Simulation summary

CoRh (001) surface (space group I4_1/amd), 12.9 Å thick film by PBEsol => average distance from each atom to its closest neighbor 2.523 Å, separation of the film's two opposite outermost atomic planes 11.04 Å, shortest interatomic contact 2.469 Å
HfTiTa2Ge2 (space group I4mm), (100) surface, 3.8 Å film by r²SCAN => average distance from each atom to its closest neighbor 2.632 Å, separation of the film's two opposite outermost atomic planes 2.082 Å, shortest interatomic contact 2.504 Å
WV8 (100) surface (space group I4/mmm), 8.9 Å thick film by r²SCAN => average distance from each atom to its closest neighbor 2.518 Å, separation of the film's two opposite outermost atomic planes 7.197 Å, shortest interatomic contact 2.458 Å
Ti2SiAsTe2 (space group P-4m2), sheet, 2 layers by r2SCAN+D3(BJ) => average distance from each atom to its closest neighbor 2.680 Å, thickness excluding van der Waals radii 16.28 Å, average interlayer spacing 9.704 Å
Re2SSe3 (space group P-1), freestanding sheet, layer count 1 by HSE06+D3 => average distance from each atom to its closest neighbor 2.404 Å, thickness excluding van der Waals radii 3.440 Å, unit-cell edge length a 6.507 Å, unit-cell edge length b 6.642 Å
Cu2GeSSe2 (100) surface (space group Cmc2_1), 11.5 Å thick film by HSE06 => average distance from each atom to its closest neighbor 2.294 Å, separation of the film's two opposite outermost atomic planes 9.831 Å, shortest interatomic contact 2.255 Å
SnWS4 (space group Pmmn), freestanding sheet, 3-layer slab by r2SCAN+rVV10 => average distance from each atom to its closest neighbor 2.444 Å, thickness excluding van der Waals radii 15.08 Å, average interlayer spacing 5.990 Å
Ca2SrO3 (10-10) surface (space group P-3m1), 9.0 Å thick film by HSE06 => average distance from each atom to its closest neighbor 2.235 Å, separation of the film's two opposite outermost atomic planes 7.500 Å, shortest interatomic contact 2.133 Å
Ni2Ta3 (110) surface (space group I4/mmm), 4.5 Å thick film by r²SCAN => average distance from each atom to its closest neighbor 2.473 Å, separation of the film's two opposite outermost atomic planes 2.195 Å, shortest interatomic contact 2.400 Å
PbFCl-type HoSF (100) surface, 3.7 Å thick film by PBEsol => average distance from each atom to its closest neighbor 2.431 Å, separation of the film's two opposite outermost atomic planes 2.936 Å, shortest interatomic contact 2.333 Å
Sc3PTe (space group P21/m), (010) surface, 3.9 Å film by r²SCAN => average distance from each atom to its closest neighbor 2.709 Å, separation of the film's two opposite outermost atomic planes 3.357 Å, shortest interatomic contact 2.529 Å
AgSbTe2 (010) surface (space group C2/m), 8.6 Å thick film by r²SCAN => average distance from each atom to its closest neighbor 2.796 Å, separation of the film's two opposite outermost atomic planes 6.798 Å, shortest interatomic contact 2.782 Å